Calculations on a Zn atom (bonded to 4 O; 3.76 Å from the defect) at an O vacancy holding two H (charge 0; as two H on metals; the missing O was bonded to 2 In and 2 Zn; nearest metals Zn at 2.1 Å, Zn at 2.1 Å, In at 2.2 Å, In at 2.8 Å and Zn at 3.2 Å) in amorphous In-Zn oxide (In:Zn = 1:5) with LAK on r²SCAN geometries (remark: such values missed their lab check; a learned potential made the glass) yield a quadrupole coupling C_Q of ⁶⁷Zn of 25.6 MHz.
With r2SCAN, we obtain for a Zn atom (neighbours O at 1.88, 1.89 and 1.93 Å; nearest metal Zn at 2.64 Å; 2.19 Å from the defect) at an O vacancy (charge +2; the missing O was bonded to 1 Ga and 2 Zn; nearest metals Zn at 2.2 Å, Zn at 2.3 Å, Ga at 2.7 Å, Ga at 3.1 Å and Zn at 3.3 Å) in amorphous ternary oxide containing gallium and zinc in a mole ratio of 1 to 5 (remark: such values missed their lab check; a learned potential made the glass; includes a lasting rearrangement of the glass) a quadrupole coupling C_Q of ⁶⁷Zn of 52.8 MHz and a field-gradient asymmetry η of 0.04.
Calculations on a Zn atom (bonded to 4 O at 1.93 to 2.01 Å) in amorphous ternary oxide containing indium and zinc in a mole ratio of 1 to 2 (melt-quench model no. 5, without defects) with r2SCAN (remark: such values missed their lab check; a learned potential made the glass) yield a quadrupole coupling C_Q of ⁶⁷Zn of -8.9 MHz and a field-gradient asymmetry η of 0.81.
With r2SCAN, we obtain for a Zn atom (bonded to 4 O; 3.95 Å from the defect) at an O vacancy holding one H (charge -1; as H on metal; the missing O was bonded to 2 In and 2 Zn; nearest metals Zn at 1.5 Å, In at 1.7 Å, Zn at 2.1 Å, In at 2.5 Å and In at 3.5 Å) in In-Ga-Zn oxide (amorphous, 2:1:3 metal atomic ratio) (remark: such values missed their lab check; a learned potential made the glass; it may ionize in a larger cell; metals trap two of the electrons, and in HSE06 such forms are almost never as stable as charge +1) a quadrupole coupling C_Q of ⁶⁷Zn of 25.2 MHz and a field-gradient asymmetry η of 0.59.
With LAK on r²SCAN geometries, we obtain for a Zn atom (bonded to 4 O; 3.88 Å from the defect) at an O vacancy with one H 3.9 Å away (charge -1; as H on metal; the missing O was bonded to 3 Ga; the metals nearest to the vacant site are Ga at 1.3 Å, Ga at 1.5 Å, Zn at 1.8 Å, Zn at 3.2 Å and Zn at 3.3 Å) in amorphous Ga-Zn oxide (Ga:Zn = 1:1) (remark: such values missed their lab check; a learned potential made the glass; metals trap two of the electrons) a quadrupole coupling C_Q of ⁶⁷Zn of 23.2 MHz.
With r2SCAN, we obtain for a Zn atom (bonded to 4 O; 3.31 Å from the defect) at interstitial H (charge +1; as a hydroxyl; nearest metals Ga at 2.5 Å, Zn at 2.6 Å, Ga at 2.7 Å, In at 2.7 Å and In at 2.8 Å) in In-Ga-Zn oxide (amorphous, 1:1:2 metal atomic ratio) (remark: such values missed their lab check; a learned potential made the glass; includes a lasting rearrangement of the glass; the sign means little, as η is near 1) a quadrupole coupling C_Q of ⁶⁷Zn of 21.0 MHz and a field-gradient asymmetry η of 0.96.
Calculations on a Zn atom (bonded to 4 O; 3.00 Å from the defect) at an O vacancy holding one H (charge +1; as H on metal; the missing O was bonded to 2 Ga and 1 Zn; nearest metals Ga at 1.7 Å, Zn at 3.0 Å, Ga at 3.0 Å, Ga at 3.2 Å and Ga at 3.5 Å) in amorphous Ga-Zn oxide (Ga:Zn = 2:1) with r2SCAN (remark: such values missed their lab check; a learned potential made the glass; includes a lasting rearrangement of the glass) yield a quadrupole coupling C_Q of ⁶⁷Zn of 31.6 MHz and a field-gradient asymmetry η of 0.73.
Calculations on a Zn atom (with a share of the trapped electrons; neighbours O at 1.96 and 1.98 Å; nearest metal Zn at 2.53 Å; 1.5 Å from the defect) at an O vacancy (charge 0; the missing O was bonded to 4 Zn; nearest metals Zn at 1.2 Å, Zn at 1.5 Å, Zn at 2.6 Å, Zn at 3.0 Å and Zn at 3.0 Å) in amorphous In-Zn oxide (In:Zn = 1:3) with r2SCAN (remark: such values missed their lab check; a learned potential made the glass; it may ionize in a larger cell; includes a lasting rearrangement of the glass) yield a quadrupole coupling C_Q of ⁶⁷Zn of 39.3 MHz and a field-gradient asymmetry η of 0.30.
Calculations on a Zn atom (neighbours O at 1.88, 1.90 and 1.91 Å; nearest metal Zn at 2.70 Å; 2.88 Å from the defect) at interstitial H (charge +1; as a hydroxyl; nearest metals Zn at 2.5 Å, Zn at 2.5 Å, In at 2.6 Å, Zn at 2.9 Å and Zn at 2.9 Å) in amorphous ternary oxide containing indium and zinc in a mole ratio of 1 to 1 with LAK on r²SCAN geometries (remark: such values missed their lab check; a learned potential made the glass) yield a quadrupole coupling C_Q of ⁶⁷Zn of 54.8 MHz and a field-gradient asymmetry η of 0.09.
Calculations on a Zn atom (bonded to 3 O; to 4 O without the defect; 1.82 Å from the defect) at an O vacancy holding one H (charge -1; as H on metal; the missing O was bonded to 1 Ga and 3 Zn; nearest metals Zn at 1.6 Å, Zn at 1.8 Å, Ga at 1.9 Å, Zn at 2.0 Å and In at 3.4 Å) in InGaZnO₄ with an amorphous structure with LAK on r²SCAN geometries (remark: such values missed their lab check; a learned potential made the glass; metals trap two of the electrons, and in HSE06 such forms are almost never as stable as charge +1) yield a quadrupole coupling C_Q of ⁶⁷Zn of -16.6 MHz.
Calculations on a Zn atom (bonded to 4 O; 3.09 Å from the defect) at interstitial H (charge -1; as H on metal; nearest metals Ga at 1.6 Å, Zn at 2.9 Å, Zn at 3.1 Å, Ga at 3.2 Å and Zn at 3.4 Å) in amorphous ternary oxide containing gallium and zinc in a mole ratio of 1 to 2 with r2SCAN (remark: such values missed their lab check; a learned potential made the glass; usually not the lowest form at this charge) yield a quadrupole coupling C_Q of ⁶⁷Zn of -20.1 MHz and a field-gradient asymmetry η of 0.84.
Calculations on a Zn atom (bonded to 3 O; to 4 O without the defect; 2.38 Å from the defect) at an O vacancy (charge 0; the missing O was bonded to 1 In, 2 Ga and 1 Zn; nearest metals Ga at 1.6 Å, Ga at 1.6 Å, In at 2.2 Å, Zn at 2.4 Å and In at 3.7 Å) in In-Ga-Zn oxide (amorphous, 2:1:1 metal atomic ratio) with r2SCAN (remark: such values missed their lab check; a learned potential made the glass) yield a quadrupole coupling C_Q of ⁶⁷Zn of 52.1 MHz and a field-gradient asymmetry η of 0.15.
Calculations on a Zn atom (bonded to 4 O; to 5 O without the defect; 3.80 Å from the defect) at an O vacancy with one H 2.4 Å away (charge -1; as H on metal; the missing O was bonded to 2 In, 1 Ga and 1 Zn; the metals nearest to the vacant site are In at 1.7 Å, Ga at 1.9 Å, Zn at 2.3 Å, In at 2.6 Å and Zn at 3.4 Å) in In-Ga-Zn oxide (amorphous, 1:3:6 metal atomic ratio) with HSE06 on r²SCAN geometries (remark: such values missed their lab check; a learned potential made the glass; it may ionize in a larger cell; metals trap two of the electrons, and in HSE06 such forms are almost never as stable as charge +1) yield a quadrupole coupling C_Q of ⁶⁷Zn of 18.8 MHz.